First-principles data

PBEsol+DMFT predicts that LaCoSb2(101) surface (space group P4/nmm) (11.9 Å thick layer) has a maximum dynamically screened moment of a d shell in the paramagnetic state of 0.703 μB, a largest instantaneous d-shell magnetic moment of 1.495 μB and a quasiparticle mass enhancement 1/Z of 1.917.